{"formula": "wurtzite boron nitride", "xc": "SevenNet-0 (machine-learned potential)", "softest optical mode frequency at q = 0 (negative if unstable) [cm-1]": 431.7}
{"formula": "Ga5AlP6", "sg": "No. 21", "case": "(001) plane strained biaxially by +2.4%, remaining dimensions unchanged", "xc": "GGA-PBEsol", "softest optical mode frequency at q = 0 (negative if unstable) [cm-1]": 96.99, "average high-frequency dielectric constant": 10.60, "long-wavelength refractive index n∞ averaged over polarisation directions": 3.256}
{"formula": "GaInAs2", "sg": "No. 156", "xc": "GFN1-xTB (tight binding)", "softest optical mode frequency at q = 0 (negative if unstable) [cm-1]": 12.53}
{"formula": "4H-SiC", "sg": "P63mc", "case": "+2.4% uniaxial strain along [1-100], other dimensions held", "xc": "GGA-PBEsol", "softest optical mode frequency at q = 0 (negative if unstable) [cm-1]": 186.7, "average high-frequency dielectric constant": 7.264, "measured": "unstrained SiC (4H, P63mc): electronic permittivity = 6.78 (along c)"}
{"formula": "HfO2", "sg": "P42/nmc", "case": "+2.25% biaxial strain in the (001) plane", "xc": "PET-OMAD-S (machine-learned potential)", "softest optical mode frequency at q = 0 (negative if unstable) [cm-1]": 24.37}
{"formula": "hexagonal diamond Si", "sg": "P63/mmc", "xc": "DFT-LDA", "softest optical mode frequency at q = 0 (negative if unstable) [cm-1]": 99.62}
{"formula": "In5GaAs5Sb", "sg": "P3m1", "xc": "PET-MAD-S 1.6 (machine-learned potential)", "softest optical mode frequency at q = 0 (negative if unstable) [cm-1]": 27.41}
{"formula": "SnSe (stannous selenide)", "case": "two-dimensional structure, +0.75% in-plane biaxial strain", "xc": "GGA-PBE", "softest optical mode frequency at q = 0 (negative if unstable) [cm-1]": 47.41}
{"formula": "CuScNF", "sg": "No. 156", "xc": "WC", "softest optical mode frequency at q = 0 (negative if unstable) [cm-1]": -108.3}
{"formula": "SnSi11", "sg": "No. 115", "case": "biaxially strained by +1% in the (001) plane", "xc": "GGA-PBEsol", "softest optical mode frequency at q = 0 (negative if unstable) [cm-1]": 63.29}
{"formula": "IrCoSi2", "sg": "No. 31", "xc": "MACE-MPA-0 (machine-learned potential)", "remark": "doubtful: it relaxed to a cell whose proportions differ from the given one's by over 8%", "softest optical mode frequency at q = 0 (negative if unstable) [cm-1]": 92.93}
{"formula": "TiTaSi2", "sg": "No. 187", "xc": "DFT-LDA", "softest optical mode frequency at q = 0 (negative if unstable) [cm-1]": 134.8}